Simulation summary

* intermetallic Ti$_{3}$NbNi$_{12}$ in No. 123: DFT-r2SCAN λ$_{dip}$ (reflectance) 550 nm, reflectance at the local minimum of the reflection spectrum 63 %